Calculated properties

* bare Cu(111) versus amorphous HfO2 with 6.7 OH per nm², initial uptake of (cyclopentadienyl)tris(dimethylamido)hafnium after the inhibitor bis(dimethylamino)dimethylsilane (100 Pa; a layer with a one-molecule gap in each cell wherever it stays), precursor at 10 Pa: transition-state theory on optB88-vdW//r²SCAN+rVV10 (no better than guessing on published processes) (remark: r2SCAN+rVV10 missed its lab check on sticking probabilities; first steps on ideal surfaces, not a film's selectivity; one patch of a glass that a learned potential made; this approach missed its lab check on selectivity; uptake on Cu(111) may be too high; uptake on HfO2 is rough) log10 of the uptake rate on Cu(111) over that on HfO2 (150 °C) -0.1, log10 of the uptake rate on Cu(111) over that on HfO2 (250 °C) -0.2, log10 of the uptake rate on Cu(111) over that on HfO2 (350 °C) 0.6